Task: estimate the r2SCAN+rVV10 result for NiNaTe (P4/nmm, tetragonal).
Answer: formation energy per atom -0.46 eV per atom

Q: What does DFT-r2SCAN give for BeNa24Te7F12 (Amm2, orthorhombic)?
A: The formation energy per atom is -2.13 eV per atom.

Task: estimate the r2SCAN+rVV10 result for Be2KBr3Cl2 (C2, monoclinic).
Answer: formation energy per atom -1.53 eV per atom

Q: What does DFT-r2SCAN give for ReAuO4 (C2/c, monoclinic)?
A: The formation energy per atom is -1.17 eV per atom.

Task: estimate the DFT-r2SCAN result for LaNiBN (P4/nmm).
Answer: formation energy per atom -1.04 eV per atom

Task: estimate the optB86b-vdW result for CuC2N3 (Cmcm, orthorhombic).
Answer: formation energy per atom 0.31 eV per atom

Q: What does DFT-HSE06 give for LiSbS2 (Cc, monoclinic)?
A: The formation energy per atom is -0.70 eV per atom.

Task: estimate the DFT-r2SCAN result for GaZn2LiO4 (Pc, monoclinic).
Answer: formation energy per atom -1.93 eV per atom

Q: What does DFT-HSE06 give for BPN2 (Pmn21, orthorhombic)?
A: The formation energy per atom is -0.60 eV per atom.

Q: What does DFT-PBEsol give for Sn2Hg2Ba (I4/mmm, tetragonal)?
A: The formation energy per atom is -0.46 eV per atom.

Q: What does DFT-r2SCAN give for Na2MgSi (P63/mmc)?
A: The formation energy per atom is -0.09 eV per atom.

Q: What does DFT-r2SCAN give for BiO4I (Pca21, orthorhombic)?
A: The formation energy per atom is -0.79 eV per atom.